We ran PBEsol on the band of the bend of OH bonded to Si and Zr (one mode per cell) at the reacting site after the step Zr-O-H* + HfCl4 → Zr-O-HfCl3* + HCl (earlier: ZrCl4 binds at O-H and loses Cl as HCl, then H2O replaces the grafted group's Cl with OH, releasing HCl (three times)) on α-cristobalite SiO2(101) with 4.9 single silanols per nm² (1.6 nm² cell) (remark: not checked against measurements; the product may have lower forms) and found that its IIR per cell (E ⊥ surface) is 230 km/mol.
We ran ωB97M-V//r²SCAN+rVV10 on the reaction Hf(C2H5)4* → Hf vacancy + Hf(C2H5)4(g) at a top Hf atom (originally bonded to 6 F) on HfF₄(1̄11) (periodic surface cell, 1.78 nm² in area) (remark: not checked against measurements) and found that its desorption energy of the volatile etch product is 2.08 eV.
We ran rev-vdW-DF2 on an ordered monolayer of the alcohol C4H10O (R-OH → RO* + ½ H2, R = butyl) on (111) face of bare nickel (5.5 × 10¹⁴ molecules/cm², 2 per cell) (remark: this kind of calculation missed its lab check; such changes were mostly too negative) and found that its ΔΦ is -2.22 eV.
When the gas-phase dissociative ionization e⁻ + Sn(Me-amd)2 → Sn(Me-amd) + Me-amd⁺ (rearranged) + 2 e⁻ (Me-amd: N,N'-dimethylacetamidinato) is calculated with PBE0-D3(BJ)//ωB97X-D3(BJ) (remark: not checked against measurements), the reaction threshold energy from thermochemistry at 0 K is 11.17 eV.
When the reaction Mg* + 2 Cl* + 2 CH3COOH(g) → Mg vacancy + Mg(CH3COO)2(g) + 2 HCl(g) at a top Mg atom (originally bonded to 5 Cl) on MgCl₂(101̄4) (periodic surface cell, 1.56 nm² in area) is calculated with r²SCAN+rVV10 (remark: this method missed its lab check on which materials etch), the ΔE_rxn per atom removed (overall reaction) is 2.87 eV.
We ran TASK on interstitial O near the interface of monoclinic HfO2(001) on amorphous SiO2 (2.3 Å into the monoclinic HfO2 from interface 2, bonded to 3 Hf at charge 0, bonded to 3 Hf at charge -2) (remark: one site in one model; the defect moves or rebonds away from this site; its depth differs with its charge; the same calculation in HSE06 missed its lab check) and found that its trap level Et(0/-2) above EV of monoclinic HfO₂ is 1.50 eV.
We ran r2SCAN on an O atom (bonded to 3 Ga; 3.75 Å from the defect) at interstitial H (charge -1; as a hydroxyl; nearest metals Ga at 2.3 Å, In at 2.6 Å, In at 2.7 Å, Ga at 2.7 Å and Ga at 2.7 Å) in indium gallium oxide (amorphous, 1 In per 1 Ga) (remark: such values missed their lab check; a learned potential made the glass; metals trap two of the electrons, and in HSE06 such forms are almost never as stable as charge +1; includes a lasting rearrangement of the glass) and found that its NQCC C_Q for ¹⁷O is 5.25 MHz and its ηQ is 0.49.
When a regular O atom (as a self-trapping site) near the interface of amorphous Al2O3 on amorphous InGa3Zn2O8 (interface 2, depth 3.8 Å into a-Al₂O₃, 2 aluminum neighbors) is calculated with TASK (remark: one site in one model; one charge is only metastable; the glass itself may hold the carrier; the same calculation in HSE06 missed its lab check), the (+1/0) charge transition level above the VBM of amorphous InGa₃Zn₂O₈ is -0.09 eV.
When S at a vacancy trap on the N sublattice of tantalum nitride (TaN) (P6̄2m, #189) (5 Ta and 2 N around S, counting N vacancy formation relative to pure N, S supplied by H₂S with loss of H₂) is calculated with r²SCAN+rVV10 on rescaled r²SCAN geometries (remark: not checked against measurements), the solution energy E_sol excluding zero-point energy is 4.37 eV and the solution energy including r2SCAN zero-point energy is 4.32 eV.
When Al,Mo-codoped polar orthorhombic HfO₂ (Pca2₁) with 6.25% Al and 3.12% Mo on the cation sites (cell and ions relaxed to zero stress, single Hf₂₉Al₂MoO₆₄ SQS cell, single-domain state, 1 along the long axis, 3 along P measured from the fluorite phase) is calculated with LDA (remark: not checked against measurements), the stiffness tensor element c11 is 378 GPa, the stiffness tensor element c22 is 400 GPa, the stiffness tensor element c33 is 397 GPa, the stiffness tensor element c23 is 135 GPa, the stiffness tensor element c13 is 115 GPa and the stiffness tensor element c12 is 146 GPa.
When a Ga atom (bonded to 4 O; 2.59 Å from the defect) at interstitial H (charge +1; as a hydroxyl; nearest metals Ga at 2.3 Å, In at 2.4 Å, Ga at 2.6 Å, In at 3.0 Å and In at 3.4 Å) in indium gallium oxide (amorphous, 2 In per 1 Ga) is calculated with HSE06 on r²SCAN geometries (remark: such values missed their lab check; a learned potential made the glass), the ⁷¹Ga quadrupolar coupling constant C_Q is 10.5 MHz.
We ran r2SCAN on Be on the Ga site paired with B on the Ga site in hexagonal gallium nitride (charge 0, Cs symmetry, local vibrational mode: the highest of 11, shared by the defect's Be and B) and found that its wave number within the harmonic approximation is 801 cm^-1, its ω_harm (defect B: ¹¹B → ¹⁰B) is 819 cm^-1 and its harmonic frequency ω with nitrogen-15 substituted for one nitrogen-14 atom at a distance of 1.69 Å from the defect's beryllium is 799 cm^-1.
We ran PBEsol on C_Si at the Σ11 (113)[11̄0] symmetric tilt grain boundary in CaF2-type NiSi₂ (solute coverage of one atom per 0.72 nm²) (remark: not checked against measurements; the solute relaxes over 1 Å off that site) and found that its segregation energy from its most stable form, off the lattice sites beside an empty Si site, in bulk NiSi2 (negative if bound) (most stable site) is -1.98 eV.
When Al-terminated NiAl(100) with one Al atom in the surface plane replaced by Pt is calculated with BEEF-vdW on rescaled rev-vdW-DF2 geometries (remark: the same calculation in rev-vdW-DF2 missed its lab check on pure metals), the energy of segregation from the corresponding site 5.7 Å deep to this site (negative if favorable) is -1.62 eV.
When the reaction Co(iPr-amd)2* → Co(iPr-amd)* + iPr-amd* on Si-terminated CoSi2(111) precovered with 4.0 I per nm² (1.49 nm² cell, iPr-amd: N,N'-diisopropylacetamidinate) is calculated with harmonic transition-state theory on rev-vdW-DF2 (remark: this method missed its lab check on clean surfaces' barriers; a lower path may have been missed; may be too fast, as any rise to the separated fragments isn't counted), the log10 of the forward rate constant in s⁻¹ at 200 °C is -6.1, the log10 of the forward rate constant in s⁻¹ at 300 °C is -3.2 and the log10 of the forward rate constant in s⁻¹ at 400 °C is -1.2.
We ran harmonic transition-state theory on r²SCAN+rVV10//rev-vdW-DF2 on the reaction Hf(N(CH3)2)3(NH)* → Hf(N(CH3)2)2(NH)* + N(CH3)2* on Hf/N-terminated HfN(100) (remark: the same calculation in rev-vdW-DF2 missed its lab check on barriers) and found that its log10 of the forward rate constant in s⁻¹ at 200 °C is 1.7, its log10 of the forward rate constant in s⁻¹ at 300 °C is 3.6, its log10 of the forward rate constant in s⁻¹ at 400 °C is 5.0 and its common logarithm of the rate constant of the back reaction in s⁻¹ per site, at 300 °C and unit coverages is 6.3.
When the aqueous cleavage of the Si-O bond of Si(OH)F2-OH by H2F3⁻ (3 further explicit waters, etchant at 1 mol/L, associative path) is calculated with r²SCAN-D4/SMD//B3LYP-D4 (remark: this method missed its lab check), the product-complex free energy at 25 °C, referenced to the free reactants is -59.9 kJ/mol.
When an isolated W adatom on Al(111) whose top layer contains In at a fraction of 1/4 is calculated with r²SCAN+rVV10 (remark: not checked against measurements; a lower route may have been missed; the adatom is metastable, as it's lower once it enters or rearranges the surface; functionals disagree on its spin; the added element's arrangement is assumed), the adatom–substrate atom exchange barrier is 0.717 eV.
When a surface Cu atom (bonded to 8 Cu, and to Cl of the adsorbate; 0.1 Å above the adsorbate-free surface's top heavy atom; one of 6 alike) beside reacted Si2Cl6 (split into Cl5Si2 (on Cu) and Cl (on Cu)) on clean (100) surface of copper (areal coverage of 0.99 per square nanometer) is calculated with RPBE ΔSCF on r²SCAN+rVV10 geometries (remark: its lab check passed, but had no case like this; other products may be lower), the EB(Cu 2p3/2) (EF = 0, calibrated to one experimental line) is 932.48 eV and the ΔBE(Cu 2p3/2) vs. the substrate peak is -0.33 eV.
We ran HSE06 on V_Ga close to the coherent Al₀.₂₅Ga₀.₇₅N/GaN(0001) heterointerface, Al₀.₂₅Ga₀.₇₅N strained to GaN (interface 1 between Ga-polar GaN (0001) and Al₀.₂₅Ga₀.₇₅N, 1.0 Å into the GaN, site with 4 N bonds, εF at VBM of GaN, α-Ga reference) (remark: one site in one model; the defect moves or rebonds away from this site; a hybrid's energy for a metal is a doubtful reference; not checked against measurements) and found that its formation energy (q = +3) is 5.34 eV and its formation energy (q = +2) is 6.27 eV.
When O interstitial defect in amorphous InGaZnO₄, cooling rate = 270 K/ps (site hosting a peroxo group at defect charge 0, one O having Zn neighbors at 1.94 and 1.98 Å, its partner Zn at 1.93 Å and In at 2.15 Å) is calculated with DD-PBE0 (remark: a learned potential made the glass; not checked against measurements, and a related check on crystals missed; one site in one model; includes a lasting rearrangement of the glass), the transition level (0/−2) below Ec is 1.25 eV.
When the reaction N2H4* → 2 NH2* on Mo(110) precovered with 1.1 PhMe per nm² (slab area 1.75 × 10⁻¹⁴ cm² per cell) is calculated with r²SCAN+rVV10//rev-vdW-DF2 (remark: the same calculation in rev-vdW-DF2 missed its lab check on clean surfaces' barriers; the clean surface's cell may differ in width), the ETS(covered) − ETS(clean), both relative to the gas phase is 0.22 eV.
When an O atom (bonded to 3 In and 1 Zn; 2.97 Å from the defect) at an O vacancy holding one H (charge -1; as H on metal; the missing O was bonded to 3 In; nearest metals In at 1.8 Å, In at 2.3 Å, In at 2.5 Å, Zn at 2.9 Å and Ga at 3.0 Å) in amorphous phase of In-Ga-Zn-O with 2:3:1 cation stoichiometry is calculated with r2SCAN (remark: not checked against measurements; a learned potential made the glass; metals trap two of the electrons, and in HSE06 such forms are almost never as stable as charge +1; without the cell's charged background, about 0.2 eV higher per unit of positive charge; with the core hole its sign may differ), the initial-state O 1s core-level shift (CLS) from the mean O binding energy in the defect-free film is 0.18 eV and the initial-state O 1s core-level binding energy shift relative to the same atom in the defect-free structure is 0.12 eV.
We ran ωB97M-V/C-PCM//B3LYP-D4 on aqueous-phase oxidation of the Si-Si bond of SiF₃-Si(GeH₃)₃ (SiGe cluster model) by HO₂⁻ (3 further explicit waters, etchant at 1 mol/L, a second alternative to the lowest path found, multistep oxidation) (remark: this method missed its lab check; rough, as a constrained structure stands in for a saddle) and found that its Δ‡G at 25 °C (greatest increase from the reactants or any preceding local minimum) is 78.6 kJ/mol.